Calculated properties

Formula & Symmetry & Case & Method & Result \\
\hline
PuTe & Pm-3m & - & LDA & elastic constant C12 53.08 GPa; elastic constant C44 44.96 GPa; largest spin moment on one atom 5.456 μB; Poisson's ratio (Hill average) 0.274; longitudinal speed of sound in a polycrystal 3.256 km/s; transverse speed of sound in a polycrystal 1.818 km/s \\
CO2 & P42/mnm & at 3 GPa & HSE06+D3 & lowest optical phonon at the zone centre (negative if imaginary) 126.0 cm⁻¹ \\